First-principles data

According to DFT-r2SCAN, C on Si's site next to S on C's site in 4H-SiC in P63mc (4H polytype, charge +1, Cs symmetry) has a mean distance from C to 3 C neighbours (for the defect's C) of 1.581 Å and a net spin moment of 1 μB.